Relaxed structures from a DFT study of Al on Si's site near the interface of SiO2 on the polar faces of 4H-SiC

They can include metastable forms and reference structures, such as a clean host or a free molecule. Learned potentials proposed many of the starting structures, and made any amorphous part.

A periodic cell (AlC182H16O126Si239, charge -1), relaxed in HSE06:
564
Lattice="10.6704 11.089 0 -11.524 11.089 0 -0.8096 0.6209 25.9901" pbc="T T T"
C 4.048 4.617 0.512
C 3.641 15.722 0.516
C -7.929 7.625 0.64
C 3.15 7.63 0.636
C 0.968 5.3 0.738
C 6.067 6.843 0.688
C -4.943 6.865 0.719
C -2.827 9.031 0.718
C 8.288 9.119 0.689
C -3.56 12.132 0.746
C -6.589 12.72 0.661
C 4.509 12.723 0.662
C 0.571 16.383 0.734
C 1.887 2.379 0.779
C -1.082 3.055 0.806
C -1.914 6.068 0.822
C 0.176 8.287 0.822
C -5.792 9.817 0.796
C 5.305 9.818 0.797
C -8.779 10.56 0.775
C 2.317 10.561 0.777
C -0.671 11.192 0.784
C 10.434 11.211 0.78
C 7.529 12.154 0.756
C 1.463 13.466 0.778
C -1.501 14.117 0.805
C -4.492 14.979 0.79
C 6.605 14.986 0.797
C -2.279 17.094 0.791
C -0.248 19.378 0.819
Si 2.754 5.852 1.176
Si -7.899 13.986 1.242
Si 3.202 13.984 1.245
Si 2.333 16.938 1.181
Si -6.225 8.088 1.345
Si 4.874 8.076 1.336
Si -4.065 10.328 1.285
Si 7.042 10.33 1.28
Si -5.794 16.23 1.294
Si 5.31 16.22 1.307
Al -3.667 18.403 1.348
Si 0.608 3.578 1.399
Si -2.359 4.319 1.405
Si -3.245 7.321 1.362
Si 1.89 8.817 1.354
Si -1.118 9.496 1.393
Si -7.065 11.044 1.373
Si 4.038 11.039 1.374
Si 1.033 11.749 1.396
Si -10.067 11.752 1.393
Si -4.925 13.27 1.36
Si 6.169 13.272 1.369
Si 0.182 14.668 1.396
Si -2.775 15.411 1.386
Si -0.652 17.658 1.435
Si 1.459 19.907 1.354
Si -1.559 20.594 1.38
Si -0.226 6.583 1.45
Si -1.888 12.446 1.512
Si 9.205 12.453 1.51
C 2.751 5.843 3.133
C 2.325 16.932 3.134
C -3.223 7.319 3.244
C -6.221 8.073 3.227
C 4.875 8.074 3.228
C 1.903 8.806 3.243
C -4.065 10.312 3.203
C 7.031 10.314 3.207
C -4.93 13.24 3.247
C -7.903 13.986 3.172
C 3.194 13.987 3.173
C -5.796 16.201 3.204
C 5.299 16.202 3.207
C 1.477 19.894 3.242
C 0.62 3.609 3.277
C -2.362 4.357 3.276
C -0.222 6.571 3.303
C -1.1 9.52 3.273
C -7.063 11.036 3.252
C 4.034 11.037 3.254
C -10.055 11.756 3.273
C 1.041 11.756 3.274
C -1.923 12.474 3.346
C 9.175 12.477 3.346
C 6.165 13.242 3.253
C 0.192 14.698 3.275
C -2.789 15.448 3.268
C -0.65 17.66 3.297
C -3.65 18.412 3.333
C -1.527 20.61 3.27
Si 2.344 4.127 3.825
Si 4.453 6.343 3.825
Si -4.508 8.573 3.841
Si 6.6 8.563 3.848
Si -6.213 14.482 3.845
Si 1.912 15.215 3.826
Si 4.018 17.431 3.83
Si 0.21 1.894 3.928
Si -0.652 4.843 3.9
Si -3.661 5.594 3.861
Si 1.5 7.071 3.856
Si -1.517 7.803 3.896
Si -7.495 9.308 3.87
Si 3.61 9.304 3.87
Si 0.618 10.025 3.887
Si 8.723 10.745 3.905
Si -2.373 10.751 3.907
Si -5.354 11.521 3.867
Si 5.746 11.514 3.869
Si -8.341 12.269 3.862
Si 2.758 12.267 3.863
Si -0.218 12.986 3.927
Si -3.226 13.729 3.892
Si 7.871 13.72 3.897
Si 4.881 14.476 3.851
Si -1.084 15.937 3.893
Si -4.084 16.698 3.865
Si 1.063 18.16 3.852
Si -1.957 18.89 3.9
Si 0.184 21.113 3.884
C 2.343 4.126 5.738
C 4.453 6.344 5.734
C -4.509 8.566 5.741
C -6.213 14.469 5.749
C 1.916 15.215 5.738
C 4.026 17.433 5.734
C 0.2 1.897 5.802
C -0.655 4.849 5.778
C -3.657 5.596 5.752
C 1.493 7.073 5.753
C -1.514 7.807 5.777
C 6.58 8.574 5.756
C -7.491 9.305 5.765
C 3.604 9.305 5.767
C 0.619 10.029 5.781
C -2.375 10.753 5.787
C 8.722 10.754 5.789
C -5.355 11.506 5.759
C 5.74 11.508 5.762
C -8.341 12.262 5.765
C 2.756 12.263 5.766
C -0.227 12.986 5.802
C -3.228 13.72 5.775
C 7.869 13.721 5.778
C 4.884 14.471 5.751
C -1.083 15.939 5.776
C -4.085 16.674 5.764
C 1.068 18.162 5.751
C -1.93 18.899 5.789
C 0.195 21.12 5.781
Si 0.641 3.628 6.382
Si -2.37 4.36 6.375
Si 2.765 5.844 6.383
Si -0.215 6.578 6.372
Si -3.234 7.328 6.364
Si -6.214 8.068 6.371
Si 4.884 8.069 6.375
Si 1.908 8.798 6.39
Si -1.088 9.531 6.401
Si -4.084 10.278 6.397
Si 7.012 10.277 6.401
Si -7.061 11.027 6.391
Si 4.036 11.026 6.392
Si -10.043 11.756 6.404
Si 1.054 11.758 6.405
Si -1.947 12.485 6.386
Si 9.151 12.481 6.387
Si -4.939 13.228 6.377
Si 6.157 13.226 6.379
Si -7.911 13.982 6.387
Si 3.184 13.982 6.388
Si 0.211 14.72 6.38
Si -2.799 15.45 6.376
Si -5.794 16.199 6.364
Si 5.301 16.201 6.362
Si 2.334 16.934 6.383
Si -0.643 17.669 6.374
Si -3.661 18.417 6.355
Si 1.479 19.887 6.389
Si -1.513 20.619 6.404
C -0.212 6.583 8.249
C -3.236 7.334 8.239
C -5.8 16.201 8.249
C 5.299 16.202 8.246
C -3.663 18.423 8.239
C 0.645 3.629 8.261
C -2.366 4.359 8.253
C 2.759 5.843 8.283
C -6.211 8.066 8.267
C 4.884 8.065 8.272
C -9.19 8.798 8.281
C 1.906 8.798 8.282
C -1.086 9.536 8.285
C -4.084 10.281 8.289
C 7.014 10.283 8.294
C -7.063 11.022 8.289
C 4.034 11.022 8.29
C -10.045 11.76 8.295
C 1.052 11.76 8.295
C -1.947 12.48 8.259
C 9.15 12.481 8.261
C -4.943 13.216 8.261
C 6.154 13.217 8.263
C -7.911 13.976 8.288
C 3.187 13.975 8.288
C 0.219 14.718 8.26
C -2.791 15.445 8.257
C 2.333 16.931 8.282
C -0.637 17.67 8.252
C -1.512 20.627 8.289
Si -1.056 3.106 8.848
Si -1.934 6.116 8.823
Si -1.483 14.195 8.849
Si -4.533 14.948 8.835
Si 6.564 14.948 8.835
Si -2.362 17.206 8.823
Si 1.053 5.347 8.91
Si -4.934 6.833 8.887
Si -7.909 7.567 8.915
Si 3.189 7.566 8.917
Si 0.198 8.302 8.901
Si -2.801 9.047 8.902
Si -5.789 9.785 8.921
Si 5.309 9.784 8.922
Si -8.766 10.523 8.915
Si 2.332 10.523 8.915
Si -11.761 11.267 8.909
Si -0.664 11.267 8.907
Si -3.65 12.009 8.914
Si 7.448 12.008 8.917
Si -6.641 12.742 8.938
Si 4.456 12.741 8.939
Si -9.613 13.491 8.924
Si 1.483 13.491 8.924
Si -7.49 15.698 8.918
Si 3.607 15.698 8.916
Si 0.626 16.435 8.911
Si -5.359 17.922 8.887
Si -0.229 19.39 8.901
Si -3.228 20.135 8.902
C -1.044 3.094 10.709
C -1.935 6.121 10.671
C -1.47 14.182 10.709
C -4.541 14.937 10.685
C 6.556 14.937 10.685
C -2.361 17.21 10.672
C 1.052 5.343 10.819
C -4.932 6.831 10.784
C -7.904 7.568 10.82
C 3.192 7.567 10.822
C 0.194 8.295 10.79
C -2.802 9.046 10.796
C -5.789 9.785 10.825
C 5.309 9.785 10.827
C -8.769 10.525 10.803
C 2.327 10.524 10.804
C -11.765 11.275 10.8
C -0.668 11.274 10.798
C -3.646 12.012 10.825
C 7.452 12.013 10.827
C -9.616 13.499 10.83
C 1.481 13.499 10.829
C -7.487 15.698 10.825
C 3.611 15.698 10.823
C 0.626 16.431 10.82
C -5.358 17.92 10.785
C -0.232 19.384 10.791
C -3.229 20.135 10.798
C -6.644 12.74 10.868
C 4.453 12.74 10.869
Si -2.365 4.355 11.088
Si -2.792 15.444 11.087
Si -5.326 5.093 11.385
Si -0.258 6.561 11.394
Si -3.216 7.299 11.384
Si -9.201 8.799 11.416
Si 1.896 8.799 11.416
Si -1.084 9.543 11.392
Si -4.078 10.281 11.436
Si 7.02 10.28 11.437
Si -10.052 11.765 11.405
Si 1.045 11.765 11.405
Si -4.919 13.254 11.448
Si 6.178 13.254 11.448
Si -5.753 16.182 11.385
Si -0.685 17.65 11.393
Si -3.642 18.388 11.384
Si -1.511 20.632 11.392
Si -1.51 1.426 11.452
Si 0.604 3.622 11.454
Si 2.764 5.844 11.452
Si -6.197 8.061 11.46
Si 4.901 8.06 11.461
Si -7.076 10.999 11.478
Si 4.021 10.998 11.478
Si -1.937 12.515 11.451
Si -7.923 13.991 11.498
Si 3.174 13.991 11.498
Si 0.177 14.71 11.454
Si 2.337 16.933 11.451
C -2.359 4.337 12.811
C -2.785 15.426 12.811
C -5.28 5.081 13.264
C -0.286 6.531 13.294
C -3.197 7.268 13.278
C -9.22 8.796 13.29
C 1.877 8.796 13.29
C -1.082 9.557 13.26
C -4.078 10.28 13.325
C 7.019 10.28 13.325
C -10.048 11.766 13.262
C 1.048 11.766 13.262
C -5.707 16.17 13.265
C -0.713 17.619 13.294
C -3.624 18.357 13.28
C -1.508 20.646 13.261
C -1.515 1.452 13.428
C 0.563 3.626 13.407
C 2.783 5.858 13.356
C -6.179 8.055 13.402
C 4.918 8.055 13.403
C -7.078 10.98 13.401
C 4.018 10.98 13.402
C -1.942 12.541 13.427
C -4.904 13.267 13.38
C 6.193 13.267 13.38
C 0.136 14.714 13.407
C 2.357 16.948 13.355
C -7.943 14.011 13.461
C 3.154 14.011 13.46
Si -0.905 4.792 13.839
Si -3.46 5.436 13.786
Si -1.502 7.813 13.84
Si -1.332 15.881 13.839
Si -3.886 16.525 13.786
Si -1.929 18.902 13.841
Si -2.742 2.881 13.869
Si -6.543 6.298 13.916
Si 4.554 6.298 13.917
Si 1.42 7.071 13.89
Si -10.48 10.046 13.879
Si 0.616 10.045 13.878
Si -2.369 10.774 13.924
Si 8.728 10.774 13.925
Si -3.169 13.97 13.869
Si 0.993 18.16 13.889
Si 0.224 1.873 13.988
Si 2.245 4.197 14.038
Si -4.434 8.526 13.954
Si 6.664 8.526 13.955
Si -7.543 9.215 14.029
Si 3.554 9.215 14.029
Si -5.355 11.519 13.962
Si 5.742 11.518 13.961
Si -8.364 12.236 13.959
Si 2.733 12.236 13.958
Si -0.204 12.962 13.988
Si -6.176 14.504 13.957
Si 4.921 14.504 13.956
Si 1.818 15.286 14.037
C -2.379 4.407 15.127
C -2.805 15.495 15.127
H 1.259 7.142 15.337
H 0.834 18.231 15.337
O -6.305 6.163 15.544
O 4.791 6.161 15.546
O -1.56 7.942 15.47
O -10.429 10.213 15.524
O 0.666 10.213 15.523
O -1.985 19.031 15.471
O 0.427 1.657 15.649
O -4.107 8.56 15.585
O 6.992 8.56 15.585
O -7.774 8.94 15.648
O 3.322 8.939 15.647
O -2.363 10.51 15.555
O 8.735 10.511 15.555
O -5.462 11.535 15.579
O 5.638 11.53 15.577
O -8.574 12.115 15.589
O 2.521 12.116 15.588
O -0.004 12.745 15.649
O -6.013 14.719 15.587
O 5.084 14.72 15.586
O 1.988 4.486 15.655
O 1.562 15.576 15.653
Si -2.611 9.001 16.118
Si -3.037 20.09 16.119
H -2.396 4.447 16.212
Si -9.997 11.631 16.214
Si 1.097 11.631 16.212
H -2.822 15.535 16.212
Si -6.343 16.003 16.513
Si 4.755 16.005 16.511
H -0.702 1.773 17.072
Si 2.395 5.136 17.09
O 2.439 6.75 17.084
Si -8.028 8.248 17.107
Si 3.071 8.247 17.106
Si -5.312 11.841 17.143
Si 5.79 11.841 17.139
H -1.134 12.853 17.083
Si 1.969 16.227 17.087
O 2.011 17.841 17.082
O -4.081 12.864 17.328
O 7.023 12.863 17.319
O -7.65 15.66 17.398
O 3.448 15.664 17.396
O -4.833 5.279 17.647
O -5.26 16.367 17.649
O -2.351 8.943 17.685
O -6.645 12.556 17.738
O 4.457 12.56 17.727
O -2.776 20.033 17.686
O -6.573 8.191 17.793
O 4.527 8.19 17.79
O -9.876 11.491 17.815
O 1.214 11.489 17.812
O -1.079 1.557 17.934
O -5.042 10.409 17.861
O 6.056 10.41 17.862
O -1.514 12.637 17.943
O -9.024 9.097 18.058
O 2.072 9.096 18.056
O 1.503 4.593 18.323
O 1.077 15.684 18.321
Si -2.922 13.248 18.385
Si 8.18 13.247 18.378
O -2.391 3.781 18.504
O -2.816 14.869 18.505
Si -5.53 9.073 18.638
Si 5.567 9.073 18.637
O -2.158 6.48 18.707
O -2.586 17.569 18.703
Si -2.717 7.987 18.93
Si -9.624 10.319 18.935
Si 1.469 10.318 18.931
Si -3.141 19.077 18.931
O -4.327 8.073 19.035
O -4.752 19.166 19.038
Si -6.981 13.309 19.137
Si 4.117 13.308 19.126
Si -5.229 5.039 19.241
Si -5.654 16.127 19.244
O -8.541 13.7 19.271
O 2.556 13.695 19.256
O -6.051 14.576 19.408
O 5.044 14.577 19.405
Si -2.411 5.072 19.482
Si -2.835 16.163 19.481
Si 1.879 3.716 19.649
O 0.061 10.015 19.65
Si 1.458 14.803 19.642
H -6.277 5.939 19.712
H -6.702 17.026 19.716
O -0.361 21.108 19.654
O 7.753 12.546 19.77
O -3.35 12.553 19.782
O -6.24 9.558 19.989
O 4.848 9.556 19.984
O -3.887 5.229 20.125
O 2.501 10.662 20.149
O -4.31 16.316 20.126
O 0.523 3.011 20.18
O -8.588 10.659 20.154
O 0.102 14.102 20.178
O -2.061 8.597 20.256
O -6.57 12.254 20.277
O 4.525 12.251 20.263
O -2.478 19.68 20.256
O -1.321 4.849 20.643
O -1.741 15.941 20.639
Si -7.041 10.769 20.67
Si 4.049 10.769 20.663
Si -1.012 9.686 20.813
Si -1.434 20.773 20.817
O 2.429 4.66 20.873
O 2.021 15.741 20.865
Si -0.518 3.596 21.289
O -1.852 10.977 21.307
O 9.244 10.972 21.302
Si 8.243 12.249 21.275
Si -2.848 12.256 21.283
Si -0.936 14.692 21.287
O -1.557 2.455 21.727
O -1.973 13.55 21.73
O 0.662 17.79 21.749
O 1.048 6.692 21.767
O -0.247 9.005 22.064
O -0.661 20.089 22.063
Si 1.652 5.243 22.181
O -6.574 10.688 22.217
O 4.507 10.695 22.21
O -4.173 12.031 22.206
O 6.911 12.032 22.184
Si 1.247 16.335 22.168
O 0.41 4.212 22.482
O 0.001 15.31 22.473
Si 0.192 7.631 22.77
Si -0.211 18.713 22.756
Si -5.469 11.532 23.07
Si 5.619 11.534 23.058
O -1.128 6.788 23.226
O -1.51 17.84 23.198
O 2.527 5.485 23.514
O 2.121 16.58 23.505
O -6.298 12.657 23.847
O 4.792 12.668 23.829
O 1.136 7.928 24.05
O 0.735 19.004 24.041
O -2.266 4.464 24.13
O -2.655 15.524 24.119
O -7.406 14.786 24.237
O 3.697 14.79 24.247
O -1.347 2.035 24.338
O -6.02 5.999 24.328
O -7.159 8.192 24.29
O -4.422 8.246 24.308
O 3.913 8.181 24.252
O -4.924 10.65 24.294
O 6.163 10.66 24.277
O -1.767 13.1 24.333
O -6.459 17.087 24.306
O -4.867 19.352 24.327
O -2.813 21.477 24.325
O -8.722 10.118 24.353
O 2.378 10.121 24.351
O -2.381 10.364 24.362
O 0.003 11.243 24.357
O -11.098 11.26 24.352
O -8.892 12.669 24.384
O 2.202 12.674 24.39
Si -1.507 5.877 24.499
Si -1.9 16.945 24.482
Si -7.843 16.262 24.619
Si 3.257 16.263 24.622
Si -5.781 7.518 24.844
Si 5.292 7.519 24.847
Si -8.656 8.566 24.784
Si 2.436 8.565 24.777
Si -7.442 13.294 24.768
Si 3.658 13.292 24.768
Si -3.782 9.672 24.855
Si 7.311 9.696 24.861
Si -9.601 11.326 24.925
Si 1.501 11.324 24.928
Si -1.462 11.617 24.914
Si 9.625 11.628 24.906
Si -2.302 3.123 25.075
Si -2.714 14.197 25.075
O -0.1 5.669 25.316
O -0.496 16.739 25.311
O -2.937 17.835 25.337
O -2.543 6.765 25.38
O -4.07 13.221 25.36
O 7.014 13.247 25.365
H 0.993 3.009 25.675
H -0.652 8.863 25.719
H -6.632 10.449 25.694
H 4.469 10.45 25.694
H 0.57 14.096 25.674
H -5.273 15.589 25.685
H 5.826 15.588 25.693
H -1.08 19.954 25.714
